{"formula": "ordered InSbTe0.5Se2.5", "sg": "Pm", "xc": "PBEsol+D3", "remark": "doubtful: it includes the strain energy of another functional's geometry", "energy of mixing from InSbTe3 and InSbSe3 in the R3m structure [meV/atom]": 18.75}